{"formula": "ScSi (001)", "sg": "I41/amd", "xc": "r2SCAN", "adsorption energy of whole H2 in r2SCAN [eV]": -0.19}
{"formula": "SnGa3Co4 (110)", "sg": "Im-3m", "xc": "r2SCAN", "adsorption energy of whole H2 in r2SCAN [eV]": -0.40}
{"formula": "hafnon (HfSiO4)", "case": "(100) facet", "xc": "r2SCAN", "adsorption energy of whole H2 in r2SCAN [eV]": -0.16}
{"formula": "Y4Sb3O (001)", "sg": "P4/nmm", "xc": "r2SCAN", "adsorption energy of whole H2 in r2SCAN [eV]": -0.20}
{"formula": "Sr2TaN3", "sg": "C2/c", "case": "(010) surface", "xc": "r2SCAN", "adsorption energy of whole H2 in r2SCAN [eV]": -0.14}
{"formula": "ZrRu2Si2", "sg": "I4/mmm", "case": "(001) surface", "xc": "r2SCAN", "adsorption energy of whole H2 in r2SCAN [eV]": -0.28}
{"formula": "ScNaSiO4 (010)", "sg": "Pnma", "xc": "r2SCAN", "adsorption energy of whole H2 in r2SCAN [eV]": -0.15}
{"formula": "TcNbO4 (130)", "sg": "Pbcn", "xc": "r2SCAN", "adsorption energy of whole H2 in r2SCAN [eV]": -0.54}